Computed values

| compound | symmetry | case | functional | remark | result |
|---|---|---|---|---|---|
| Zr8Ga4CN3 | P-3m1, trigonal | neutral vacant Zr site (site 4 of 4), supercell size: 48 atoms | r2SCAN meta-GGA | - | mean density of states in a window of roughly ±0.4 eV centred on E_F 0.346 states/eV per atom |
| SnZnCrSe4 | Imma, orthorhombic | Sb-for-Sn substitution, substitution level 1/4 | r²SCAN+rVV10 | - | mean density of states in a window of roughly ±0.4 eV centred on E_F 0.321 states/eV per atom; spin polarization around the Fermi energy 35.39 %; total spin moment per cell 12.11 μB; maximum local spin moment 3.219 μB |
| Hf2TaSe6 | - | neutral vacant Se site in a sheet, supercell size: 36 atoms | DFT (PBEsol) | doubtful: the average over energy may be far from the value at the Fermi level itself, and can even change the other way | mean density of states in a window of roughly ±0.4 eV centred on E_F 0.390 states/eV per atom |
| Nb3Zn | Pm-3n, cubic | - | HSE06 hybrid DFT | - | mean density of states in a window of roughly ±0.4 eV centred on E_F 0.970 states/eV per atom |
| Zr3PdCu2Al3 | P31m, trigonal | - | r²SCAN+rVV10 | - | mean density of states in a window of roughly ±0.4 eV centred on E_F 0.500 states/eV per atom |
| HfPt6Ga | P4/mmm, tetragonal | neutral vacant Hf site, supercell size: 32 atoms | HSE06 hybrid DFT | - | mean density of states in a window of roughly ±0.4 eV centred on E_F 0.495 states/eV per atom |
| PbRu2ZrO6 | R3, rhombohedral | neutral vacant Zr site, supercell size: 40 atoms | DFT-LDA | - | mean density of states in a window of roughly ±0.4 eV centred on E_F 0.702 states/eV per atom; spin polarization around the Fermi energy -6.39 %; total spin moment per cell 3.763 μB; maximum local spin moment 0.747 μB |
| Au3In | Pm-3m, cubic | - | DFT-LDA | doubtful | mean density of states in a window of roughly ±0.4 eV centred on E_F 0.355 states/eV per atom |